| formula | symmetry | system | theory | result |
|---|---|---|---|---|
| VRuIr2O8 | Immm | - | PBEsol | electronic density of states near the Fermi level (within about 0.4 eV) 0.516 states/eV per atom; spin polarisation in the vicinity of the Fermi level 16.23 %; largest single-site spin moment (m<sub>max</sub>) 0.447 μB |
| Ta<sub>4</sub>Ti<sub>4</sub>SiGe<sub>3</sub> | Amm2 | +2.4% (100) biaxial strain | rev-vdW-DF2 | electronic density of states near the Fermi level (within about 0.4 eV) 0.644 states/eV per atom; elastic strain energy 20.74 meV atom⁻¹; mean in-plane stress σ<sub>∥</sub> (positive = tensile) 7.732 GPa |